Simulation summary

At the PET-OMat-S (machine-learned potential) level, Bi substituting for Mo (site 1 of 3) in Mo3VS3Te5 in P1 (1 in 6) (remark: doubtful: it includes the strain energy of another functional's geometry) shows a substitutional energy of 3.64 eV.

At the DFT-PBEsol level, zirconium incorporated on the scandium sublattice (site 3 of 3) in ordered Sc0.75In0.25N in Cmmm, #65 (sublattice concentration 1/12) shows a substitutional energy of 0.13 eV.

According to DFT-PBEsol, substitutional sodium (14-fold site) in β-W (sublattice concentration 1/32) has a substitutional energy of 4.41 eV.

At the DFT (r2SCAN) level, tellurium incorporated on the lead sublattice in tetragonal TiPbO3 (sublattice concentration 1/8) shows a substitutional energy of 4.02 eV.

At the hybrid DFT (HSE06) level, selenium incorporated on the boron sublattice (9-fold site) in Nb3B4 in C2/m, #12 (sublattice concentration 1/20) shows a substitutional energy of 5.13 eV.

According to hybrid DFT (HSE06), rhenium incorporated on the silicon sublattice in orthorhombic ZnCu2SiS4 (sublattice concentration 1/4) has a substitutional energy of 2.93 eV.

At the DFT (r2SCAN) level, platinum incorporated on the nickel sublattice (4-fold site) in Ni5AuTe8 in I-4m2, #119 (sublattice concentration 1/10) shows a substitutional energy of -0.37 eV.

According to vdW-DF3-opt2, In substituting for Mg in CaMgP in I4/mmm (1 in 10) (remark: doubtful: it includes the strain energy of another functional's geometry) has a substitutional energy of 0.68 eV.